Crystal	Symmetry	System	Method	Remark	Defect formation energy [eV]
Ga2AlAs2Sb	Imm2, orthorhombic	neutral vacant arsenic site (Va(As)) (next to 2 Al and 2 Ga), 30 atoms per supercell, pure elements as reference	r²SCAN+D4	doubtful: it includes the strain energy of another functional's geometry	4.22
MgHgTe2	R3m, rhombohedral	neutral vacant tellurium site (Va(Te)) (next to 1 Hg and 3 Mg), 28 atoms per supercell, pure elements as reference	DFT (r2SCAN)	-	2.31
Cd3SSeTe	P3m1, trigonal	neutral tellurium-on-sulfur antisite defect (Te(S)) (site 2 of 2), 36 atoms per supercell, pure elements as reference	DFT (PBE)	-	0.30
Ga2AsBi	C222, orthorhombic	neutral gallium self-interstitial (Ga(i)), -1.5% biaxial epitaxial strain on (110) (ordered-phase indexing), 32-atom simulation cell, elemental phases as reference	PET-OMat-S (machine-learned potential)	-	1.07
rutile-type calcium bromide	P42/mnm, tetragonal	neutral interstitial copper atom (Cu(i)), in the bromine-rich limit, using a cell of 24 atoms	MACE-MPA-0 (machine-learned potential)	-	2.20
zinc-blende SiGe	-	neutral interstitial fluorine atom (F(i)), in the silicon-rich limit, using a cell of 32 atoms	SevenNet-l3i5 (machine-learned potential)	-	-1.23
MgCu2-type BaPd2	-	neutral vacant palladium site (Va(Pd)), in the barium-rich limit, using a cell of 24 atoms	r²SCAN+rVV10	doubtful: it includes the strain energy of another functional's geometry	0.73
Ti4Si3Ge	Fmmm, orthorhombic	neutral germanium-on-titanium antisite defect (Ge(Ti)) (site 2 of 2), 32 atoms per supercell, pure elements as reference	DFT (LDA)	doubtful: it includes the strain energy of another functional's geometry	1.34
In3GaSb4	P-43m, cubic	neutral antimony self-interstitial (Sb(i)), 32 atoms per supercell, pure elements as reference	MACE-MPA-0 (machine-learned potential)	-	2.26
Pb5S2Se3	C2/m, monoclinic	neutral lead-on-selenium antisite defect (Pb(Se)) (site 1 of 2), 30 atoms per supercell, pure elements as reference	DFT (PBEsol)	doubtful	2.59
Ru2Cl3Br3	Amm2, orthorhombic	neutral vacant bromine site (Va(Br)) (site 2 of 2), 32 atoms per supercell, pure elements as reference	DFT (r2SCAN)	doubtful: it includes the strain energy of another functional's geometry	2.21
Fe4Co3Pd	Im-3m, cubic	neutral vacant iron site (Va(Fe)), 32 atoms per supercell, pure elements as reference	SevenNet-0 (machine-learned potential)	-	1.20
CsKO	F-43m, cubic	neutral potassium-on-cesium antisite defect (K(Cs)), 48 atoms per supercell, pure elements as reference	AM05	doubtful: it includes the strain energy of another functional's geometry	-0.40
GeSi3O8	Cmmm, orthorhombic	neutral vacant silicon site (Va(Si)) (site 1 of 2), 24 atoms per supercell, pure elements as reference	optB86b-vdW	doubtful: it includes the strain energy of another functional's geometry	13.93
HfZrO4 (HZO)	P-4m2, tetragonal	neutral vacant oxygen site (Va(O)) (next to 2 Hf), 24 atoms per supercell, pure elements as reference	DFT (PBE)	-	5.95
2H-tin disulfide	-	neutral tin self-interstitial (Sn(i)), in the sulfur-rich limit, using a cell of 27 atoms	SevenNet-l3i5+D3(BJ) (machine-learned potential)	-	2.49
TiSi (titanium monosilicide)	Cmmm, orthorhombic	neutral interstitial hydrogen atom (H(i)), in the silicon-rich limit, using a cell of 32 atoms	DFT (PBE)	doubtful: it includes the strain energy of another functional's geometry	0.79
HfMoN2	P-6m2, hexagonal	neutral hafnium-on-molybdenum antisite defect (Hf(Mo)), 36 atoms per supercell, pure elements as reference	DFT (PBEsol)	doubtful	-4.15
TiCoGe2Si2	R3m, rhombohedral	neutral titanium self-interstitial (Ti(i)), 24 atoms per supercell, pure elements as reference	MS2	doubtful: it includes the strain energy of another functional's geometry	0.27
InAl2P2As	P3m1	neutral In-on-As antisite, 54-atom cell, from the pure elements	DFT (r2SCAN)	doubtful	3.64
Ge13Si	R3m, rhombohedral	neutral vacant germanium site (Va(Ge)) (site 10 of 13), in the germanium-rich limit, using a cell of 42 atoms	DFT (r2SCAN)	doubtful	2.76
TiTaAlC	P-3m1, trigonal	neutral vacant carbon site (Va(C)) (next to 6 Ta), 32 atoms per supercell, pure elements as reference	SevenNet-l3i5 (machine-learned potential)	-	1.93
BAlPSb	Pmm2, orthorhombic	neutral vacant aluminum site (Va(Al)), 32 atoms per supercell, pure elements as reference	DFT (PBE)	doubtful	-1.28
Ga3Al4P7	R3m	neutral Ga vacancy (site 2 of 3), 42-atom cell, from the pure elements	DFT (LDA)	doubtful: it includes the strain energy of another functional's geometry	4.71